Calculated properties

bcc W(110) with a c-BN(110) overlayer by r2SCAN+rVV10 (remark: this method missed its lab check) -> electronic permittivity of the film along the normal 4.47
WN(10-10) with a LaYO3(100) overlayer by r2SCAN+rVV10 (remark: this method missed its lab check) -> electronic permittivity of the film along the normal 4.32
TiAl(110) with a LaOBr(001) overlayer by r2SCAN+rVV10 (remark: this method missed its lab check) -> electronic permittivity of the film along the normal 4.27
Ir(100) with a BeO(10-10) overlayer by r2SCAN+rVV10 (remark: this method missed its lab check) -> electronic permittivity of the film along the normal 2.95